Computed values

Formula & Symmetry & Case & Theory & Result \\
\hline
Fe2NiAs & I-4 & - & PET-OMat-S (machine-learned potential) & elastic constant C44 51.35 GPa; Poisson's ratio (Hill average) 0.348; longitudinal speed of sound in a polycrystal 4.832 km/s; transverse speed of sound in a polycrystal 2.330 km/s; elastic Debye temperature 337.9 K \\
La2Zn6Ge3 & P-62m & point defect Ga_Zn (7-fold site), substituted fraction x = 1/18 & r2SCAN & lattice constant a 7.689 Å; lattice constant c 4.132 Å; mean distance from the doped site to its 7 nearest neighbours 2.765 Å; change in volume per atom 0.318 % \\
InAl4AsSb4 & Imm2 & - & PBEsol & energy of formation -0.1 eV/atom \\
Mn2ZnC & R-3m & - & PBEsol & longitudinal speed of sound in a polycrystal 6.111 km/s; transverse speed of sound in a polycrystal 3.347 km/s; elastic Debye temperature 505.1 K \\